Computed values

With r²SCAN+D3(BJ), we obtain for simple cubic Sb (started as Pm-3m) (remark: doubtful) an electronic DOS in a window of about ±0.4 eV centered on the Fermi energy of 0.442 states/eV per atom. Calculations on rock-salt RbBr in Fm-3m (+3% biaxial strain in the (110) plane) with DFT-r2SCAN yield an electron effective mass m* of 0.39 m_0. With B3PW91, we obtain for ScN in P63/mmc, no. 194 a calculated smallest direct gap of 2.595 eV. As measured, ScN (rock-salt, Fm-3m) has a smallest direct gap of 2.1 eV. Calculations on LuRu2Si2 in I4/mmm with DFT-PBEsol yield an out-of-plane (c-axis) ρλ product of 9.500 10⁻¹⁶ Ω m².